DFT-PBEsol run on BaHf₂O₆Sr in P4/mmm, no. 123, +2% (100) biaxial strain finished: volume = 14.5 Å³/atom
SevenNet-l3i5 (machine-learned potential) run on F₆KRbRh in F4̄3m, no. 216, uniaxially strained by +1.5% along [001] finished: energy relative to the unstrained cell = 0.218 meV/atom, uniaxial stress, positive in tension = 0.259 GPa